Computed values

Crystal; System; Theory; Bond length H-H (at the defect, 64-site cell, one k-point) [Å]
CuAu-I ordered In0.5Ga0.5As; H_i-H_i pair, layer-by-layer In/Ga ordering on (001) in place of the nearly random real alloy, charge q = 0, Cs-symmetric; HSE06 at r2SCAN's lattice; 0.752